First-principles data

MgAu2GeTe4 (#121) / r²SCAN / net moment: 0.0 μB per atom